{"formula": "hexagonal zirconium nitride", "sg": "P63/mmc", "xc": "AM05", "remark": "doubtful", "mean magnitude of the group velocity on the Fermi surface [10⁵ m/s]": 4.822}
{"formula": "PtCuAl", "sg": "F-43m", "xc": "EAM (force field)", "Voigt–Reuss–Hill shear modulus [GPa]": 5.83, "Young's modulus (Voigt–Reuss–Hill average) [GPa]": 17.25, "elastic tensor component C11 [GPa]": 159.0, "elastic tensor component C12 [GPa]": 128.2, "elastic tensor component C44 [GPa]": 2.62}